Simulation summary

monoclinic Al3ScSe4Te2 (C2) | DFT-r2SCAN (remark: doubtful: the cell and its end members may not have kept one structure) | alloy formation enthalpy from the Immm parent compounds Sc2Se2Te and Al2Se2Te: 17.71 meV/atom
monoclinic GaBP2 (Pm) | r2SCANh | theoretical maximum gap around the Fermi energy: 1.317 eV | theoretical E_gap (HOMO-LUMO): 1.317 eV
tetragonal Al4PdSi (I41/amd), neutral silicon vacancy (V_Si), pure-element reservoirs, 48-atom supercell | PET-OMAD-S (machine-learned potential) | defect formation enthalpy ΔHf: 1.05 eV
cubic perovskite MnCsCl3, neutral hydrogen interstitial (H_i), pure-element reservoirs, 30-atom supercell | r2SCAN+rVV10 (remark: doubtful: it includes the strain energy of another functional's geometry) | defect formation enthalpy ΔHf: 2.02 eV
hexagonal NbC (P63/mmc), tantalum dopant on a niobium site (Ta_Nb) (site 1 of 2), 1/24 substitution | DFT-r2SCAN | DOS within ~0.4 eV of EF: 0.370 states/eV per atom
Pb2CaTe3, thin film exposing the (010) face, roughly 10 angstroms thick | SCAN+rVV10 | electron affinity χ: 3.50 eV
LaFeCoB2 (I-4m2), neutral Fe vacancy, 25-atom cell, from the pure elements | DFT-HSE06 (remark: doubtful: it includes the strain energy of another functional's geometry) | defect formation enthalpy ΔHf: 2.30 eV
YScGe2 (Pmc21), neutral Sc-on-Y antisite, 32-atom cell, from the pure elements | PET-OMat-S (machine-learned potential) | defect formation enthalpy ΔHf: 0.15 eV
Mo2C, thin film exposing the (11-20) face, ca. 10 Å thick, outermost molybdenum exchanged for chromium | DFT-HSE06 | theoretical band gap: 0.00 eV
monoclinic InAgRbCl6 (C2) | DFT-r2SCAN (remark: doubtful: the average over energy may be far from the value at the Fermi level itself, and can even change the other way) | DOS within ~0.4 eV of EF: 0.331 states/eV per atom
L10 FeNi, indium dopant on a nickel site (In_Ni), 1/16 substitution | DFT-PBEsol (remark: doubtful) | net spin magnetization integrated over the cell: 49.74 Bohr magnetons
tetragonal HfCo2Si2 (I4/mmm) | HSEsol | DOS within ~0.4 eV of EF: 0.292 states/eV per atom
RhHg2 (P4/mmm), neutral Hg-on-Rh antisite, 24-atom cell, Rh-rich | PET-OMat-S (machine-learned potential) | defect formation enthalpy ΔHf: 1.01 eV
tetragonal ordered ZnS0.25Se0.5Te0.25 (I-4), neutral selenium vacancy (V_Se) (site 1 of 2), pure-element reservoirs, 32-atom supercell | DFT-HSE06 (remark: doubtful: it includes the strain energy of another functional's geometry) | defect formation enthalpy ΔHf: 3.88 eV
ZnTaF6 (Immm) | PET-MAD-S 1.6 (machine-learned potential) | average volume per atom: 16.0 Å^3/atom
Ti8Co3Ni (C2/m) | DFT-PBEsol (remark: doubtful: it relaxed to a cell whose proportions differ from the given one's by over 8%) | total magnetic moment per atom: 0.02 μ_B/atom
LiCl, thin film exposing the (110) face, roughly 12 angstroms thick | DFT-PBEsol | electron affinity χ: 1.95 eV
double perovskite ReCoSr2O6, neutral oxygen vacancy (V_O) (6-fold site), cell size N_atoms = 30 | DFT-PBEsol (remark: doubtful) | net spin magnetization integrated over the cell: 4 Bohr magnetons | maximum site-projected spin moment: 2.239 Bohr magnetons
ordered BiSbS1.5Te1.5, neutral tellurium vacancy (V_Te) (6-fold site) in a sheet, cell size N_atoms = 20 | HSE12 | electron affinity χ: 4.57 eV
monoclinic BiScSe3(010) surface (P21/m), 7.9 Å thick layer | DFT-r2SCAN | ionization potential (IP): 5.79 eV
cubic AlZnYLa (F-43m) | rev-vdW-DF2 | DOS within ~0.4 eV of EF: 0.765 states/eV per atom
1T-TaTe2 (P-3m1), freestanding sheet, 4L | r2SCAN+D3(BJ) | work function φ: 4.49 eV
BaAg2BiAs (P4/nmm) | DFT-HSE06 (remark: doubtful) | DOS within ~0.2 eV of EF: 0.256 states/eV per atom
hexagonal Sn3Pd2Y3(10-10) surface (P-62m), 19.6 Å thick layer | r2SCAN+SOC | work function φ: 3.62 eV